At the r2SCAN+rVV10 level, K2NaTlBr6 in P21/c shows an electrons per atom (filled shells, K 3p) of 6.0, a band centre from the valence band top (filled shells, K 3p) of -11.53 eV, an electrons per atom (filled shells, Tl 6s) of 1.1, a band centre from the valence band top (filled shells, Tl 6s) of -5.26 eV, an electrons per atom (filled shells, Tl 6p) of 1.4 and an electrons per atom (filled shells, Br 4p) of 5.5.
At the DFT-r2SCAN level, Ag2 Ba1 Cr1 S4 in No. 23 shows a calculated least direct gap of 0.31 eV.
At the DFT-r2SCAN level, GaPuO4(OH)2 in P-1 shows a formation energy of -1.81 eV per atom.
According to r2SCAN+rVV10, S3 Sr2 Yb1 in No. 164 has a volume of 25.1 Å³ per atom.
According to r2SCAN+U+rVV10, Br8 Co2 Pd1 Rb1 in No. 2 has an electrons per atom (filled shells, Rb 4p) of 6.0, a band centre from the valence band top (filled shells, Rb 4p) of -9.99 eV, an electrons per atom (filled shells, Co 3d) of 7.3, a band centre from the valence band top (filled shells, Co 3d) of -3.82 eV, an electrons per atom (filled shells, Pd 4d) of 8.7 and a band centre from the valence band top (filled shells, Pd 4d) of -3.32 eV.
At the DFT-r2SCAN level, Co1 Hf1 Pt1 Rh1 in No. 47 shows a calculated band gap with spin-orbit coupling of 0.00 eV.
At the DFT-r2SCAN level, Ni3IrZn4 in Pmmm shows an electrons per atom (filled shells, Ni 3d) of 9.1, a band centre from the Fermi level (filled shells, Ni 3d) of -1.66 eV, an electrons per atom (filled shells, Ir 5d) of 8.5, a band centre from the Fermi level (filled shells, Ir 5d) of -2.76 eV, an electrons per atom (filled shells, Zn 3d) of 10 and a band centre from the Fermi level (filled shells, Zn 3d) of -7.30 eV.
At the DFT-r2SCAN level, Al1 Ca2 P3 Pt7 in No. 119 shows a volume of 16.7 Å³ per atom.
According to r2SCAN+U+rVV10, Br6 Fe1 Po1 in No. 2 has a nearest neighbours (Fe–Br) of 2.65 Å and a nearest neighbours (Po–Br) of 2.77 Å.
At the DFT-r2SCAN level, Cu1 Pd1 Rh2 Sc4 in No. 166 shows a shear modulus of 44.0 GPa, a Young's modulus of 118 GPa, a Poisson ratio of 0.35, a density of 6.79 g/cm³, a hydrostatic bulk modulus of 128 GPa and a universal anisotropy index of 0.11.
According to DFT-r2SCAN, Ge1 O6 Te1 Zn1 in No. 149 has a shear modulus of 66.8 GPa, a Young's modulus of 175 GPa, a Poisson ratio of 0.31, a density of 6.19 g/cm³, a hydrostatic bulk modulus of 144 GPa and a universal anisotropy index of 1.1.
According to r2SCAN+rVV10, neptunium-237 Mössbauer spectra of La3 Na4 Np1 Te8 in No. 166 has an isomer shift against NpAl2 (Np) of 24 mm/s.
At the r2SCAN+U level, F7 Na2 Ni1 V1 in No. 74 shows a quadrupole coupling size (V) of 10.3 MHz and a highest NQR line (V) of 2.10 MHz.
At the r2SCAN+rVV10 level, Ce1 Cl4 H2 Pu1 in No. 187 shows an electrons per atom (filled shells, Ce 5d) of 1.7, an electrons per atom (filled shells, Ce 4f) of 1.2, a band centre from the valence band top (filled shells, Ce 4f) of -0.34 eV, an electrons per atom (filled shells, Pu 6d) of 1.9, an electrons per atom (filled shells, Pu 5f) of 5.3 and a band centre from the valence band top (filled shells, Pu 5f) of -1.19 eV.
According to DFT-r2SCAN, K2 O7 P2 Sr1 in No. 14 has a field gradient Vzz (Sr) of 2.29 ×10²¹ V/m², a field gradient's asymmetry (Sr) of 0.77, a quadrupole coupling size (Sr) of 16.9 MHz and a highest NQR line (Sr) of 2.68 MHz.
At the DFT-r2SCAN level, YPt5As in P4/mmm shows a formation energy of -0.78 eV per atom.
At the r2SCAN+rVV10 level, K3 Po4 Ta1 in No. 217 shows a calculated band gap of 1.18 eV.
At the r2SCAN with spin–orbit coupling level, C<sub>16</sub>H<sub>12</sub>N<sub>6</sub>O<sub>6</sub> in No. 14 shows a valence spin splitting of 0.00 meV, a valence spin splitting coefficient α of 0.00 eV Å, a conduction spin splitting of 0.00 meV and a conduction spin splitting coefficient α of 0.00 eV Å.
At the DFT-r2SCAN level, Ag1 C1 Ir1 Sc2 in No. 123 shows an electrons per atom (filled shells, C 2p) of 3.4 and a band centre from the Fermi level (filled shells, C 2p) of -4.63 eV.
At the r2SCAN with spin–orbit coupling level, AgInSiS4 in I-4 shows a r2SCAN gap with the coupling of 2.23 eV.
At the r2SCAN+rVV10 level, As1 P3 in No. 6 shows a mean Bader basin volume (As) of 21.9 Å³ and a mean Bader basin volume (P) of 20.9 Å³.
According to r2SCAN+U, Cu1 F6 Ni1 Sr1 in No. 5 has a formation energy of -2.79 eV per atom.
At the DFT-r2SCAN level, Co1 Cr1 P1 in No. 189 shows a field gradient Vzz (Cr) of -1.08 ×10²¹ V/m², a field gradient's asymmetry (Cr) of 0.74, a quadrupole coupling size (Cr) of 3.92 MHz, a highest NQR line (Cr) of 2.13 MHz, a field gradient Vzz (Co) of 2.31 ×10²¹ V/m² and a field gradient's asymmetry (Co) of 0.21.
According to HSE06 with spin–orbit coupling, SrMg2Bi2 in P-3m1 has an electron mass in the lightest direction of 0.050 m_e, an electron mass in the heaviest direction of 0.054 m_e, an electron density of states mass of 0.045 m_e, an effective density of conduction states at 300 K of 2.4e+17 per cm³, a hole mass of 0.32 m_e and a hole mass in the lightest direction of 0.31 m_e.